DFT results

r2SCAN meta-GGA run on amorphous oxide with a metal composition of In:Ga:Zn = 1:2:1, Zn atom (bonded to 4 O at 1.94 to 2.08 Å) (the higher in coupling of 2 such), no defects, quench #7 (remark: such values missed their lab check; a learned potential made the glass; the sign means little, as η is near 1) finished: nuclear quadrupole coupling constant C_Q of ⁶⁷Zn = 22.3 MHz, electric-field-gradient (EFG) asymmetry η = 0.99
r2SCAN meta-GGA run on amorphous oxide with a metal composition of In:Ga:Zn = 1:3:6, Zn atom (bonded to 4 O at 1.86 to 2.21 Å), no defects, quench #7 (remark: such values missed their lab check; a learned potential made the glass) finished: nuclear quadrupole coupling constant C_Q of ⁶⁷Zn = 33.2 MHz, electric-field-gradient (EFG) asymmetry η = 0.72